PET-MAD-S 1.6 (machine-learned potential) predicts that orthorhombic Al$_{3}$AsSb$_{2}$ (Imm2) (biaxially strained by -2% in the (001) plane) has an energy relative to the unstrained cell of 5.889 meV/atom and a mean in-plane stress, positive in tension of -1.770 GPa. SevenNet-0 (machine-learned potential) gives trigonal In$_{2}$AlAs$_{2}$Sb (P3m1) a formation energy of -0.24 eV per atom. Stillinger-Weber (force field) gives Zn4SSe2Te (Amm2) a volume of 23.6 Å³ per atom. DFT-PBE gives tetragonal HfV$_{3}$O$_{8}$ (P$\bar{4}$m2) a formation energy of -2.61 eV per atom. DFT-PBE predicts that orthorhombic HfTiN (Cmmm) (biaxially strained by -1% in the (010) plane) has a volume of 13.7 Å³ per atom. HSE03 gives tetragonal KLiTe (P4/nmm) (biaxially strained by -2% in the (001) plane) a calculated band gap of 3.01 eV. rev-vdW-DF2 gives monoclinic SnGe$_{3}$Se$_{3}$Te (Pm) (+0.75% uniaxial deformation along [010]) a lattice constant a of 4.429 Å, a lattice constant b of 4.071 Å, a lattice constant c of 11.44 Å, a density of 5.644 g/cm³, a mean distance to the nearest neighbour of 2.638 Å and a shortest distance from Te to its first shell of neighbours of 2.784 Å. DFT-PBE gives MoFe (P4/mmm) a formation energy of 0.16 eV per atom.